According to r2SCAN meta-GGA, WP (space group P63/mmc) has a N(E) within ~0.2 eV of EF of 0.902 states/eV per atom, a mean Fermi velocity ⟨vF⟩ of 4.396 10⁵ m/s and a total-energy difference E − E_Pnma of 653.7 meV per atom.
At the optB88-vdW level, ordered WAl₀.₅In₀.₅Se₄ (space group Cm) (remark: doubtful: it includes the strain energy of another functional's geometry) shows a formation energy from the elements of -0.4 eV per atom.
At the SevenNet-0 (machine-learned potential) level, PdCo₃Ge₄ (space group C2/m) shows a formation energy from the elements of -0.3 eV per atom.
According to HSE06 hybrid DFT, Bi3NbO7 (space group C2221) (+2.4% biaxial strain in the (010) plane) has a calculated minimum direct band gap of 3.194 eV.